Calculated properties

Crystal, Space group, Case, Theory, Remark, Result
Mn₃O₈V₂, No. 2, -, HSE06 hybrid DFT, without LO-TO splitting, top zone-centre optical mode 909 cm-1
Fr2AsCl5, I4mm, +0.75% biaxial strain in the (001) plane, PET-MAD-S 1.6 (machine-learned potential), -, volume 35 A^3/atom